Calculated properties

PBE gives plattnerite (lead dioxide) (-0.8% strain applied along the [110] axis) a mean strain normal to the load axis of 0.100 %.